At the HSE06 on r2SCAN geometries level, the intrinsic-type stacking fault on the (111) plane of SiC (silicon carbide) [F-43m] (under 2% compressive biaxial strain in the plane) (remark: not checked against measurements) shows a fault energy of -11.9 mJ/m².